compound & symmetry & system & method & result \\
\hline
Si$_{3}$C$_{2}$Sn & P3m1 & under 4 GPa pressure & rev-vdW-DF2 & a 3.056 Å; unit-cell edge length c 10.49 Å; D$_{calc}$ 4.444 g/cc; average nearest-neighbour interatomic distance 2.021 Å; smallest first-neighbour distance of carbon 1.855 Å; maximum first-shell C–neighbour separation r$_{max}$ 1.912 Å \\
Nb4FeC3 & P63/mmc & - & GGA-PBE & a 3.151 Å; unit-cell edge length c 23.51 Å \\